Computed values

Sn<sub>2</sub>TaBa<sub>3</sub>O<sub>9</sub> (P4/mmm) by r2SCAN+D3(BJ) -> density of states within about 0.4 eV of the Fermi level 0.115 states/eV per atom
NiPd<sub>2</sub>Pt<sub>2</sub>Fe<sub>4</sub>, (100) film, ~11 Å thick, indexed on the ordered crystal's axes, outermost Pd replaced by Mn by PBEsol -> mean distance to the nearest neighbour 2.505 Å, height between the outermost atoms 9.460 Å, distance from a replaced site to the nearest atom of the rest of the film 2.571 Å
NiMg<sub>2</sub>O<sub>3</sub>(11-20) (P-3m1), thickness t = 6.0 Å by PBEsol -> surface energy 2.1 J/m2
MnZnY<sub>2</sub>O<sub>6</sub> (C2/m), neutral O interstitial (O<sub>i</sub>), simulation box of 40 atoms by r2SCAN+rVV10 -> net spin moment of the cell 14 μB, largest spin moment on one atom 2.603 μB
LaAu4AgGa2 (R-3m), (11-20) surface, 11.1 Å film by HSE06 (remark: doubtful: it includes the strain energy of another functional's geometry) -> surface energy 0.9 J/m2
TiNa<sub>2</sub>O<sub>3</sub>(0 0 1) (C2/c), thickness t = 5.0 Å by HSE06 -> surface energy 0.8 J/m2
ordered In<sub>0.75</sub>Ga<sub>0.25</sub>P<sub>0.25</sub>As<sub>0.75</sub>(0 1 0) (Cm), thickness t = 6.3 Å by PBEsol+D3 -> computed band gap 0.5 eV
Cd<sub>3</sub>ZnRhY (R3m) by PBEsol -> energy of formation -0.2 eV/atom
AgCaF<sub>4</sub> (C2/c) by r2SCAN -> lattice constant a 8.113 Å, lattice constant b 9.992 Å, lattice constant c 5.736 Å
MnTa<sub>4</sub> (I4/m) by PBEsol -> bulk modulus 222 GPa
MoV<sub>3</sub> (Fm-3m), W substituting for Mo (W<sub>Mo</sub>), 1 of 8 replaced by PBEsol -> substitution energy 0.1 eV
Ru<sub>3</sub>Sr<sub>2</sub>O<sub>8</sub> (C2/m) by r2SCAN+rVV10 -> density of states within about 0.4 eV of the Fermi level 0.281 states/eV per atom, spin polarisation near the Fermi level -89.40 %, largest spin moment on one atom 1.307 μB